Compound  Space group  Case  Method  Remark  Result
Zn3AuCa2  #166  -  r2SCAN meta-GGA  -  phonon contribution to the basal-plane electrical resistivity at 300 K 15.34 μΩ cm; phonon-limited resistivity along the c axis at 300 K 15.91 μΩ cm; electron-phonon coupling constant λ 0.459; electronic mean free path at T = 300 K 8.022 nm
Bi3SbSe2Te4  #160  uniaxially strained by -1.5% along [1-100]  vdW-DF3-opt1  -  computed band-gap energy 0.5 eV
Mo2Si3C5  #160  -  OFR2  -  E_form 0.0 eV atom⁻¹
Bi2Ni  #12  at p = 1 GPa  r2SCAN meta-GGA  without LO-TO splitting  highest Γ-point phonon frequency 214 cm⁻¹
AlCuTa2  #139  -  SCAN  -  E_form -0.1 eV atom⁻¹
LaAlGa2  P-3m1  -  DFT-LDA  -  atomic volume 22 Å³/atom
ZrMn2O6  P-31m  at 2.5 GPa  HSE06 hybrid DFT  not the ground state  lowest optical phonon frequency at Γ (imaginary shown as negative) 205.2 cm⁻¹
CuSbSe  Pnma  -  GGA-PBEsol  -  lowest optical phonon frequency at Γ (imaginary shown as negative) 27.84 cm⁻¹
Ga3Cu3SiSe8  #81  -  HSE06 hybrid DFT  without LO-TO splitting  highest Γ-point phonon frequency 433 cm⁻¹
PtK2S2  #36  -  HSE06 hybrid DFT  -  computed band-gap energy 2.4 eV
Al5P4As  I-4m2  -  GFN1-xTB (tight binding)  -  C44 47.23 GPa; polycrystalline Poisson's ratio ν (Hill average) 0.277; empirically predicted hardness HV 5.460 GPa; isotropic aggregate VP 6.745 km s⁻¹; polycrystalline shear wave velocity 3.743 km s⁻¹; Debye temperature from elastic wave velocities 446.6 K
Ga3InAsP3  #160  -  r2SCAN meta-GGA  -  lowest optical phonon frequency at Γ (imaginary shown as negative) 51.71 cm⁻¹